When the reaction SiH4* → SiH3* + H* on Ru(0001) precovered with 11.8 Si per nm² (1.02 nm² cell) is calculated with optB88-vdW//rev-vdW-DF2 (remark: not checked against measurements; an adsorbed state may be short-lived; the surface itself rearranges; the layer rearranges into a lower form than its reference; the layer has a lower arrangement that the search missed), the reaction energy (each species adsorbed separately) is -1.39 eV.

When breakdown of Mo(CH$_{3}$)Cl already adsorbed on molybdenum (110) into MoCl* and CH$_{3}$* is calculated with r2SCAN+rVV10//rev-vdW-DF2 (remark: this method puts whole depositions too far uphill), the reaction energy (each species adsorbed separately) is 0.06 eV.